Computed values

compound; case; method; DOS within ~0.2 eV of E_F [states/eV per atom]; elastic strain energy [meV per atom]; shear stress [GPa]
ZrGa2-type TiAl2; shear strain of +2.25% between the [100] and [001] directions; mBEEF; 0.400; 2.241; 2.071